DFT results

hexagonal La2O3 (P-3m1), N on O's site next to interstitial H, charge -1, spin 1/2, on the O site with 6 La at a mean 2.73 Å, about C3v symmetry, nucleus: La with 7 O at 2.30 to 2.78 Å, 4.6 Å from the atom with the most spin, mean of 3 alike by HSE06 (remark: hardly checked against measurements for such a metal; this charge is never the stable one; the orbital term is left out, and may be large; the isotropic part lacks core polarization) → lanthanum-139 principal hyperfine constant closest to zero 16.0 MHz, lanthanum-139 principal hyperfine constant A2 (second largest in magnitude) 16.7 MHz, eigenvalue of the ¹³⁹La hyperfine interaction tensor with the largest absolute value 17.0 MHz
HfSiO4 (I41/amd), La on Hf's site next to a vacancy of O, charge +2, spin 1/2, about C1 symmetry, nucleus: La with 7 O at 2.28 to 2.44 Å, part of the defect, 4.83 Å from the atom with the most spin by HSE06 (remark: the defect's images may have set the spin's place; the isotropic part lacks core polarization) → lanthanum-139 principal hyperfine constant closest to zero 4.84 MHz, lanthanum-139 principal hyperfine constant A2 (second largest in magnitude) 4.98 MHz, eigenvalue of the ¹³⁹La hyperfine interaction tensor with the largest absolute value 30.1 MHz